Calculated properties

When the Ge-H cleavage reaction between the OH⁻ anion and SiGe in aqueous media (cluster model: GeH(SiH₃)₂-H) (3 additional explicit water molecules, 1 M etchant, direct pathway without adduct formation) is calculated with LC-ωPBE-D3(BJ)/SMD//B3LYP-D4 (remark: this method missed its lab check; the change with temperature is unreliable; ωB97M-V's barriers for Ge and SiGe are far above those from measured etch rates), the log10 of the Eyring rate per bond in s⁻¹ (80 °C, 1 mol/L of etchant) is -7.7. We ran rev-vdW-DF2 on a bilayer of α-In2Se3 (fourfold side down) midway between AbBcA BaAcB and AbBcA CbBaC stacking (sites labeled bottom to top, uppercase for anions and lowercase for cations) (remark: not checked against measurements; rough, as the gap is nearly or fully closed; a layer's own planes slip at some shifts, so it may keep its form only by symmetry) and found that its electrostatic potential step (vacuum above minus below) is -1882.5 mV. When the recoil ejection of SiCl from the surface of Si(111), with one H on each top Si atom, then modified (H replaced by Cl: 0.9 per nm²) (kick along the outward normal to the group SiCl as a whole, which has 3 Si-Si bonds to the surface and whose Si lies 2.09 Å below the highest atom, 1.15 nm² cell at 0 K, one trajectory after a recoil of 9.622 eV) is calculated with r2SCAN molecular dynamics, the magnetic moment within the SiCl's atomic spheres (at 9.68 fs) is 0.00 μB, the magnetic moment within the SiCl's atomic spheres (at 20.16 fs) is 0.00 μB, the magnetic moment within the SiCl's atomic spheres (at 33.89 fs) is 0.00 μB, the magnetic moment within the SiCl's atomic spheres (at 49.26 fs) is 0.17 μB, the magnetic moment within the SiCl's atomic spheres (at 69.06 fs) is 0.11 μB and the magnetic moment within the SiCl's atomic spheres (at 93.26 fs) is 0.22 μB. We ran ωB97M-V//ωB97X-D3(BJ) on the gas-phase dissociative electron attachment e⁻ + ZrCp(NH2)2 → Zr(NH2)2 + Cp⁻ (remark: not checked against measurements; a ground state's spin is unsure; spin-contaminated) and found that its thermochemical threshold energy at 0 K is 2.82 eV. We ran PBE0-D3(BJ)//ωB97X-D3(BJ) on the product complex of the gas-phase abstraction RhCl(PF3)2 + SiH3 → Rh(PF3)2 + SiH3Cl (doublet) (remark: not checked against measurements) and found that its enthalpy at 298 K relative to the separated reactants is -179.8 kJ/mol. We ran RPBE//r2SCAN+rVV10 on the reaction Al* + 3 F* + Hacac(g) → Al vacancy + AlF2(acac)(g) + HF(g) at a top Al atom (originally bonded to 3 O and 3 F) on (0001) surface of fluorinated α-Al₂O₃, 15.3 F atoms/nm² (1.37 nm² supercell) (remark: r2SCAN+rVV10 missed its lab check on which materials etch) and found that its overall reaction energy per atom removed is 1.56 eV. When a (Si2Ga)≡N• dangling bond near the Si₃N₄/polar GaN interfaces (1.1 Å into the amorphous Si3N4 from interface 1, the Ga face, (0001), of GaN against Si3N4, total charge 0, reaction: N• + H2 → N-H + H) is calculated with RPBE (remark: one path at one site in one model; the released atom ends up bonded, not free; the products have a lower arrangement; not checked against measurements), the reverse barrier is 1.04 eV and the reaction energy (final less initial state) is -0.83 eV. We ran DFT-r2SCAN on an O atom (bonded to 1 In, 1 Ga and 1 Zn; 3.09 Å from the defect) at interstitial H (charge -1; as H on metal; nearest metals Zn at 1.7 Å, In at 2.0 Å, Zn at 2.4 Å, Zn at 3.1 Å and Ga at 3.3 Å) in amorphous indium gallium zinc oxide with an atomic ratio of In:Ga:Zn = 1:1:4 (remark: not checked against measurements; a learned potential made the glass; usually not the lowest form at this charge; without the cell's charged background, about 0.2 eV higher per unit of positive charge; with the core hole its sign may differ) and found that its initial-state O 1s binding-energy shift (relative to its element's mean in the defect-free film) is -0.38 eV and its initial-state O 1s binding-energy shift (relative to the same atom without the defect) is 0.07 eV. When the gas-phase dissociation Y(OH)3⁺ → Y(OH)2 + OH⁺ is calculated with ωB97M-V//ωB97X-D3(BJ) (remark: not checked against measurements), the dissociation energy at 0 K is 8.63 eV. When the gas-phase ion-pair formation e⁻ + Hf(vinyl)Cl3 → HfCl3⁺ + C2H3⁻ + e⁻ is calculated with CCSD(T)//ωB97X-D3(BJ) (remark: not checked against measurements), the thermochemical threshold energy at 0 K is 10.85 eV. We ran ωB97M-V//ωB97X-D3(BJ) on the appearance of H⁺ from gaseous GeH₂(CF₃) under electron impact (co-products: GeH(CF₃) + 2 e⁻) (remark: not checked against measurements) and found that its thermochemical threshold energy at 0 K is 15.69 eV. When CsCl-type ScAg is calculated with r2SCAN with spin–orbit coupling (remark: not checked against measurements), the product ρλ of resistivity and mean free path (constant mean free path) is 9.95 ×10⁻¹⁶ Ω m². We ran scalar-relativistic r2SCAN on an isolated system of one neutral carbon atom and one neutral cadmium atom (head-on approach along the lowest potential curve found, at the stated c.m. energy) (remark: not checked against measurements) and found that its distance of closest approach (at 1000 eV) is 0.4174 Å and its distance of closest approach (at 3000 eV) is 0.2676 Å. We ran PBEsol + Boltzmann transport with a constant mean free path on ScRe2 (space group P63/mmc) (r2SCAN structure) (remark: the same calculation in r2SCAN missed its lab check; the mean Hall coefficient's sign depends on the scattering that is assumed) and found that its ordinary weak-field Hall coefficient at 295 K (negative if electron-like) (field along a) is -1.40 ×10⁻¹⁰ m³/C, its ordinary weak-field Hall coefficient at 295 K (negative if electron-like) (field along c) is 0.857 ×10⁻¹⁰ m³/C and its ordinary weak-field Hall coefficient at 295 K (negative if electron-like) (averaged over directions) is -0.649 ×10⁻¹⁰ m³/C. When the gas-phase dissociation Ir(Me-amd)(CO)2 → Ir(Me-amd)(CO) + CO (Me-amd: N,N'-dimethylacetamidinato) is calculated with B2GP-PLYP-D3(BJ)//ωB97X-D3(BJ) (remark: not checked against measurements), the bond dissociation energy at 0 K is 3.00 eV. When the homogeneous gas reaction PtCl₂(CO)₂ + SiH₃ → PtCl(CO)₂ + SiH₃Cl (abstraction route) is calculated with CCSD(T)//ωB97X-D3(BJ) (remark: the same calculation in ωB97M-V missed its lab check on transition metals' reaction enthalpies; strong spin-orbit coupling is left out), the reaction enthalpy at 298 K is -125.3 kJ/mol.